First-principles data

We ran r²SCAN on cesium hexafluoroosmate(V) (CsOsF6) [R-3m] (remark: doubtful: two programs disagree under PBEsol) and found that its mean distance from the Os site to its 6 nearest neighbours is 1.900 Å.